First-principles data

CsPb<sub>2</sub>Br<sub>5</sub> [#65] | r2SCAN+rVV10 | net magnetic moment μ 0.0 μ_B/atom
BaCuTiS<sub>3</sub> [#63] | r²SCAN (remark: the magnetic order is undecided) | net magnetic moment μ 0.2 μ_B/atom